Rb2Cu(H2P2O7)2·2H2O (P-1), neutral Rb monovacancy, Rb-rich | r²SCAN | unrelaxed formation energy: 5.00 eV | change of net moment: 1 μB
YbFe2Si2 (I4/mmm), neutral Fe vacancy, Fe-rich | r²SCAN | unrelaxed formation energy: 1.90 eV | change of net moment: -1.8 μB
ZrTiN2 (P4/mmm), neutral Zr monovacancy, Zr-rich | r²SCAN | unrelaxed formation energy: 4.43 eV | change of net moment: 0.0 μB
Sr4CaO5 (I4/m), neutral Ca monovacancy, Ca-rich | r²SCAN | unrelaxed formation energy: 9.95 eV
Rb2LiVS4 (Fddd), neutral Rb monovacancy, Rb-rich | r2SCAN+rVV10 | unrelaxed formation energy: 4.45 eV
Fe2MnAl (I4mm), neutral Al vacancy, Al-rich | r²SCAN | unrelaxed formation energy: 2.71 eV | change of net moment: 0.1 μB
BiTa3O9 (P21/m), neutral Bi monovacancy, Bi-rich | r²SCAN | unrelaxed formation energy: 9.20 eV | change of net moment: 1 μB
CaMoB3 (P21/m), neutral B monovacancy, 2e site (0.57, 0.25, 0.03), under B-rich conditions | r²SCAN | unrelaxed formation energy: 3.15 eV | change of net moment: 0.0 μB